DFT results

- COH* → OH* + C* on Al-terminated Al<sub>3</sub>Ta(110): harmonic transition-state theory on r2SCAN+rVV10//rev-vdW-DF2 (remark: the same calculation in rev-vdW-DF2 missed its lab check on barriers) log10(k<sub>1</sub>/s⁻¹), forward step, T = 200 °C 8.5, log10(k<sub>1</sub>/s⁻¹), forward step, T = 300 °C 9.2, log10(k<sub>1</sub>/s⁻¹), forward step, T = 400 °C 9.7
- loss of one H atom from adsorbed CH<sub>2</sub>CHC to the Ir(211) surface, leaving CHCHC* and H*: harmonic transition-state theory on RPBE//rev-vdW-DF2 log10(k<sub>1</sub>/s⁻¹), forward step, T = 200 °C 11.5, log10(k<sub>1</sub>/s⁻¹), forward step, T = 300 °C 11.8, log10(k<sub>1</sub>/s⁻¹), forward step, T = 400 °C 12.0, log10 of the reverse rate constant in s⁻¹ at 300 °C, per site at unit coverages 5.9
- loss of one H atom from adsorbed BH<sub>2</sub> to the Mo(110) surface, leaving BH* and H*: harmonic transition-state theory on rev-vdW-DF2 (remark: this method missed its lab check on barriers) log10(k<sub>1</sub>/s⁻¹), forward step, T = 200 °C 9.3, log10(k<sub>1</sub>/s⁻¹), forward step, T = 300 °C 10.0, log10(k<sub>1</sub>/s⁻¹), forward step, T = 400 °C 10.5, log10 of the reverse rate constant in s⁻¹ at 300 °C, per site at unit coverages 10.6
- the reaction N(CH3)3* → CH3N(CH2)CH3* + H* on Al/Rh-terminated RhAl(110): harmonic transition-state theory on RPBE//rev-vdW-DF2 log10(k<sub>1</sub>/s⁻¹), forward step, T = 200 °C 3.4, log10(k<sub>1</sub>/s⁻¹), forward step, T = 300 °C 5.0, log10(k<sub>1</sub>/s⁻¹), forward step, T = 400 °C 6.1, log10 of the reverse rate constant in s⁻¹ at 300 °C, per site at unit coverages 6.2, log10 of the probability of reaction per surface impingement from the gas at 300 °C -11.4
- RuOF<sub>4</sub>* + AlH<sub>3</sub>* → AlH<sub>3</sub>F* + RuOF<sub>3</sub>* on Ru(0001): harmonic transition-state theory on optB88-vdW//rev-vdW-DF2 (remark: the same calculation in rev-vdW-DF2 missed its lab check on barriers) 200 °C forward rate constant per site at unit coverages, log10(k/s⁻¹) 10.7, 300 °C forward rate constant per site at unit coverages, log10(k/s⁻¹) 10.9, 400 °C forward rate constant per site at unit coverages, log10(k/s⁻¹) 11.1, log10 of the reverse rate constant in s⁻¹ at 300 °C, per site at unit coverages -9.6
- the reaction Ta(NH3)I2* → Ta(NH3)I* + I* on N-terminated ε-TaN(10-11): harmonic transition-state theory on rev-vdW-DF2 (remark: this method missed its lab check on barriers) log10(k<sub>1</sub>/s⁻¹), forward step, T = 200 °C 12.3, log10(k<sub>1</sub>/s⁻¹), forward step, T = 300 °C 12.3, log10(k<sub>1</sub>/s⁻¹), forward step, T = 400 °C 12.4, log10 of the reverse rate constant in s⁻¹ at 300 °C, per site at unit coverages 11.0
- the reaction Ni(CH2CHCH2)(Cp)* + H* → Ni(CH2CHCH2)* + CpH* on Ni/Si-terminated NiSi(010) (axes b < a < c): harmonic transition-state theory on r2SCAN+rVV10//rev-vdW-DF2 (remark: the same calculation in rev-vdW-DF2 missed its lab check on barriers; the path may rise further; only an estimate, as no saddle converged) 200 °C forward rate constant per site at unit coverages, log10(k/s⁻¹) 2.7, 300 °C forward rate constant per site at unit coverages, log10(k/s⁻¹) 4.3, 400 °C forward rate constant per site at unit coverages, log10(k/s⁻¹) 5.5, log10 of the reverse rate constant in s⁻¹ at 300 °C, per site at unit coverages -15.0
- CH<sub>2</sub>NCH* dissociation to CH<sub>2</sub>NC* + H* on Ni-terminated δ-Ni<sub>2</sub>Si(100) (cell axes ordered b < a < c): harmonic transition-state theory on RPBE//rev-vdW-DF2 log10(k<sub>1</sub>/s⁻¹), forward step, T = 200 °C 1.8, log10(k<sub>1</sub>/s⁻¹), forward step, T = 300 °C 3.6, log10(k<sub>1</sub>/s⁻¹), forward step, T = 400 °C 4.9, log10 of the reverse rate constant in s⁻¹ at 300 °C, per site at unit coverages 4.1
- dissociation of adsorbed AlClF<sub>2</sub> into adsorbed AlF<sub>2</sub> and Cl on the Al/Co-terminated CoAl(110) surface: harmonic transition-state theory on r2SCAN+rVV10//rev-vdW-DF2 (remark: the same calculation in rev-vdW-DF2 missed its lab check on barriers; the slab's lower magnetic state isn't used) log10(k<sub>1</sub>/s⁻¹), forward step, T = 200 °C 11.8, log10(k<sub>1</sub>/s⁻¹), forward step, T = 300 °C 12.0, log10(k<sub>1</sub>/s⁻¹), forward step, T = 400 °C 12.1, log10 of the reverse rate constant in s⁻¹ at 300 °C, per site at unit coverages 9.8, log10 of the probability of reaction per surface impingement from the gas at 300 °C 0.0
- *Mo(NH)I<sub>2</sub> → *Mo(HI)NI on β-Mo<sub>2</sub>N(001) (Mo/N termination): harmonic transition-state theory on rev-vdW-DF2 (remark: this method missed its lab check on barriers; the program warned about an electronic state; only an estimate, as no saddle converged; a reactant or product has no intact minimum) log10(k<sub>1</sub>/s⁻¹), forward step, T = 200 °C -11.7, log10(k<sub>1</sub>/s⁻¹), forward step, T = 300 °C -7.2, log10(k<sub>1</sub>/s⁻¹), forward step, T = 400 °C -4.1
- reaction SiH* → H* + Si* on Si-terminated C49-TiSi2(021) (axes a < c < b): harmonic transition-state theory on RPBE//rev-vdW-DF2 log10(k<sub>1</sub>/s⁻¹), forward step, T = 200 °C 8.1, log10(k<sub>1</sub>/s⁻¹), forward step, T = 300 °C 8.9, log10(k<sub>1</sub>/s⁻¹), forward step, T = 400 °C 9.5, log10 of the reverse rate constant in s⁻¹ at 300 °C, per site at unit coverages 9.2
- splitting of chemisorbed SiHCl into adsorbed SiCl and a hydrogen adatom on Si-terminated WSi<sub>2</sub>(112) with the tetragonal structure: harmonic transition-state theory on rev-vdW-DF2 (remark: this method missed its lab check on barriers; the barrier may be too low, as DFT didn't follow the whole path) log10(k<sub>1</sub>/s⁻¹), forward step, T = 200 °C 6.9, log10(k<sub>1</sub>/s⁻¹), forward step, T = 300 °C 7.9, log10(k<sub>1</sub>/s⁻¹), forward step, T = 400 °C 8.7, log10 of the reverse rate constant in s⁻¹ at 300 °C, per site at unit coverages 6.6
- SiClCH3* -> SiCH3* + Cl* on RhSi(011) with the MnP structure, Si-terminated, in the b < a < c setting: harmonic transition-state theory on optB88-vdW//rev-vdW-DF2 (remark: the same calculation in rev-vdW-DF2 missed its lab check on barriers) log10(k<sub>1</sub>/s⁻¹), forward step, T = 200 °C 10.2, log10(k<sub>1</sub>/s⁻¹), forward step, T = 300 °C 10.7, log10(k<sub>1</sub>/s⁻¹), forward step, T = 400 °C 11.0, log10 of the reverse rate constant in s⁻¹ at 300 °C, per site at unit coverages 10.0
- the reaction NHN* → NH* + N* on Hf/N-terminated HfN(100): harmonic transition-state theory on optB88-vdW//rev-vdW-DF2 (remark: the same calculation in rev-vdW-DF2 missed its lab check on barriers; the program warned about an electronic state; only an estimate, as no saddle converged) log10(k<sub>1</sub>/s⁻¹), forward step, T = 200 °C 2.2, log10(k<sub>1</sub>/s⁻¹), forward step, T = 300 °C 4.2, log10(k<sub>1</sub>/s⁻¹), forward step, T = 400 °C 5.5, log10 of the reverse rate constant in s⁻¹ at 300 °C, per site at unit coverages 3.2
- the reaction Al(CH3)ClI* → Al(CH3)I* + Cl* on Al-terminated Al3Ti(110): harmonic transition-state theory on r2SCAN+rVV10//rev-vdW-DF2 (remark: the same calculation in rev-vdW-DF2 missed its lab check on barriers) log10(k<sub>1</sub>/s⁻¹), forward step, T = 200 °C 10.3, log10(k<sub>1</sub>/s⁻¹), forward step, T = 300 °C 10.7, log10(k<sub>1</sub>/s⁻¹), forward step, T = 400 °C 11.1, log10 of the reverse rate constant in s⁻¹ at 300 °C, per site at unit coverages 12.2, log10 of the probability of reaction per surface impingement from the gas at 300 °C 0.0
- the reaction CH2C(N)CHO* → CH2C(N)CO* + H* on Cu(111): harmonic transition-state theory on RPBE//rev-vdW-DF2 log10(k<sub>1</sub>/s⁻¹), forward step, T = 200 °C -0.7, log10(k<sub>1</sub>/s⁻¹), forward step, T = 300 °C 1.7, log10(k<sub>1</sub>/s⁻¹), forward step, T = 400 °C 3.5, log10 of the reverse rate constant in s⁻¹ at 300 °C, per site at unit coverages 7.7
- reaction SiHI2* → SiHI* + I* on Si-terminated ZrSi2(021) (axes c < a < b): harmonic transition-state theory on rev-vdW-DF2 (remark: this method missed its lab check on barriers) log10(k<sub>1</sub>/s⁻¹), forward step, T = 200 °C 12.5, log10(k<sub>1</sub>/s⁻¹), forward step, T = 300 °C 12.5, log10(k<sub>1</sub>/s⁻¹), forward step, T = 400 °C 12.5, log10 of the reverse rate constant in s⁻¹ at 300 °C, per site at unit coverages 4.5
- reaction Al(C2H5)2(Cp)* → Al(C2H5)(Cp)* + C2H5* on Al/Ir-terminated IrAl(110): harmonic transition-state theory on r2SCAN+rVV10//rev-vdW-DF2 (remark: the same calculation in rev-vdW-DF2 missed its lab check on barriers) log10(k<sub>1</sub>/s⁻¹), forward step, T = 200 °C 9.3, log10(k<sub>1</sub>/s⁻¹), forward step, T = 300 °C 10.1, log10(k<sub>1</sub>/s⁻¹), forward step, T = 400 °C 10.6, log10 of the reverse rate constant in s⁻¹ at 300 °C, per site at unit coverages 6.4, log10 of the probability of reaction per surface impingement from the gas at 300 °C 0.0
- dissociation of SiI<sub>3</sub>N(C(CH<sub>3</sub>)(NCH<sub>3</sub>))(CH<sub>3</sub>)* into SiI<sub>2</sub>N(C(CH<sub>3</sub>)(NCH<sub>3</sub>))(CH<sub>3</sub>)* and I* on Si-terminated NiSi<sub>2</sub>(111): harmonic transition-state theory on optB88-vdW//rev-vdW-DF2 (remark: the same calculation in rev-vdW-DF2 missed its lab check on barriers; a lower, chelated state may have been missed) log10(k<sub>1</sub>/s⁻¹), forward step, T = 200 °C 12.5, log10(k<sub>1</sub>/s⁻¹), forward step, T = 300 °C 12.5, log10(k<sub>1</sub>/s⁻¹), forward step, T = 400 °C 12.5
- dissociation of adsorbed SiHF into adsorbed SiF and H on Mo/Si-terminated tetragonal MoSi<sub>2</sub>(110): harmonic transition-state theory on RPBE//rev-vdW-DF2 log10(k<sub>1</sub>/s⁻¹), forward step, T = 200 °C 6.9, log10(k<sub>1</sub>/s⁻¹), forward step, T = 300 °C 8.0, log10(k<sub>1</sub>/s⁻¹), forward step, T = 400 °C 8.8, log10 of the reverse rate constant in s⁻¹ at 300 °C, per site at unit coverages 8.1
- the reaction CH3CH2CH2C* → CH3CH2CHC* + H* on Co(0001): harmonic transition-state theory on rev-vdW-DF2 (remark: this method missed its lab check on barriers) log10(k<sub>1</sub>/s⁻¹), forward step, T = 200 °C 8.5, log10(k<sub>1</sub>/s⁻¹), forward step, T = 300 °C 9.3, log10(k<sub>1</sub>/s⁻¹), forward step, T = 400 °C 9.8, log10 of the reverse rate constant in s⁻¹ at 300 °C, per site at unit coverages 8.2
- dissociation step cyclo[CH<sub>2</sub>CH<sub>2</sub>CHCHCH]_ads → CpH_ads + H_ads on the CoSi<sub>2</sub>(111) slab terminated by Si: harmonic transition-state theory on optB88-vdW//rev-vdW-DF2 (remark: the same calculation in rev-vdW-DF2 missed its lab check on barriers) log10(k<sub>1</sub>/s⁻¹), forward step, T = 200 °C 8.4, log10(k<sub>1</sub>/s⁻¹), forward step, T = 300 °C 9.4, log10(k<sub>1</sub>/s⁻¹), forward step, T = 400 °C 10.1, log10 of the reverse rate constant in s⁻¹ at 300 °C, per site at unit coverages 10.4
- dissociation of adsorbed AlH<sub>2</sub> into adsorbed AlH and H on the Al/Ni-terminated NiAl(110) surface: harmonic transition-state theory on rev-vdW-DF2 (remark: this method missed its lab check on barriers) log10(k<sub>1</sub>/s⁻¹), forward step, T = 200 °C 12.4, log10(k<sub>1</sub>/s⁻¹), forward step, T = 300 °C 12.5, log10(k<sub>1</sub>/s⁻¹), forward step, T = 400 °C 12.6, log10 of the reverse rate constant in s⁻¹ at 300 °C, per site at unit coverages 11.5
- the reaction Ti(NH)F* + H* → Ti(NH)* + HF* on N/Ti-terminated TiN(100): harmonic transition-state theory on rev-vdW-DF2 (remark: this method missed its lab check on barriers; freeing the products takes more than this barrier; a reactant or product has no intact minimum) 200 °C forward rate constant per site at unit coverages, log10(k/s⁻¹) -11.3, 300 °C forward rate constant per site at unit coverages, log10(k/s⁻¹) -7.0, 400 °C forward rate constant per site at unit coverages, log10(k/s⁻¹) -3.9